Computed values

We ran transition-state theory on r2SCAN+rVV10 on an adsorbed Rh monomer at a type-B step (triangular microfacet) on Cu(111) (remark: this method missed its lab check on barriers; the adatom is metastable, as it's lower once it enters or rearranges the surface) and found that its k_edge per path for hopping along the step foot (T = 25 °C) is 120000 s⁻¹, its k_edge per path for hopping along the step foot (T = 100 °C) is 3.4e+06 s⁻¹, its k_edge per path for hopping along the step foot (T = 250 °C) is 1.6e+08 s⁻¹ and its k_edge per path for hopping along the step foot (T = 400 °C) is 1.3e+09 s⁻¹.
We ran transition-state theory on RPBE with PBEsol's prefactor on a single Ru adatom at a B step (with a triangular microfacet) of Ru(0001), with W in every third edge site (remark: the same calculation in r2SCAN+rVV10 missed its lab check on barriers; the added element's arrangement is assumed) and found that its k_edge per path for hopping along the step foot (T = 25 °C) is 1.6 s⁻¹, its k_edge per path for hopping along the step foot (T = 100 °C) is 420 s⁻¹, its k_edge per path for hopping along the step foot (T = 250 °C) is 240000 s⁻¹ and its k_edge per path for hopping along the step foot (T = 400 °C) is 8.1e+06 s⁻¹.
When a single Sb adatom at a close-packed step of Mo(110) is calculated with transition-state theory on RPBE with r2SCAN+rVV10's prefactor (remark: the same calculation in r2SCAN+rVV10 missed its lab check on barriers), the k_edge per path for hopping along the step foot (T = 25 °C) is 50000 s⁻¹, the k_edge per path for hopping along the step foot (T = 100 °C) is 1.7e+06 s⁻¹, the k_edge per path for hopping along the step foot (T = 250 °C) is 8.9e+07 s⁻¹ and the k_edge per path for hopping along the step foot (T = 400 °C) is 8.1e+08 s⁻¹.
When a stepped W(110) surface with a single Pd adatom at a close-packed step is calculated with transition-state theory on RPBE with r2SCAN+rVV10's prefactor (remark: the same calculation in r2SCAN+rVV10 missed its lab check on barriers), the k_edge per path for hopping along the step foot (T = 25 °C) is 3.5e+07 s⁻¹, the k_edge per path for hopping along the step foot (T = 100 °C) is 3.1e+08 s⁻¹, the k_edge per path for hopping along the step foot (T = 250 °C) is 3.8e+09 s⁻¹ and the k_edge per path for hopping along the step foot (T = 400 °C) is 1.5e+10 s⁻¹.
We ran transition-state theory on PBEsol on an adsorbed Ru monomer at a type-B step (triangular microfacet) on Rh(111) (remark: the same calculation in r2SCAN+rVV10 missed its lab check on barriers; the adatom is metastable, as it's lower once it enters or rearranges the surface; functionals disagree on its spin) and found that its k_edge per path for hopping along the step foot (T = 25 °C) is 20 s⁻¹, its k_edge per path for hopping along the step foot (T = 100 °C) is 3000 s⁻¹, its k_edge per path for hopping along the step foot (T = 250 °C) is 920000 s⁻¹ and its k_edge per path for hopping along the step foot (T = 400 °C) is 2.2e+07 s⁻¹.
When one adsorbed Ir atom at an A-type step (square microfacet) of Ir(111) with an alternating Ir–Ag step edge is calculated with transition-state theory on PBEsol with r2SCAN+rVV10's prefactor (remark: the same calculation in r2SCAN+rVV10 missed its lab check on barriers; the adatom is metastable, as it's lower once it enters or rearranges the surface; the added element's arrangement is assumed), the k_edge per path for hopping along the step foot (T = 25 °C) is 1.9e-10 s⁻¹, the k_edge per path for hopping along the step foot (T = 100 °C) is 5.5e-06 s⁻¹, the k_edge per path for hopping along the step foot (T = 250 °C) is 0.70 s⁻¹ and the k_edge per path for hopping along the step foot (T = 400 °C) is 470 s⁻¹.
We ran transition-state theory on RPBE with PBEsol's prefactor on a single Ru adatom at a square-microfacet (A-type) step on the Pt(111) surface (remark: the same calculation in r2SCAN+rVV10 missed its lab check on barriers; the adatom is metastable, as it's lower once it enters or rearranges the surface) and found that its k_edge per path for hopping along the step foot (T = 25 °C) is 0.023 s⁻¹, its k_edge per path for hopping along the step foot (T = 100 °C) is 18 s⁻¹, its k_edge per path for hopping along the step foot (T = 250 °C) is 35000 s⁻¹ and its k_edge per path for hopping along the step foot (T = 400 °C) is 2.4e+06 s⁻¹.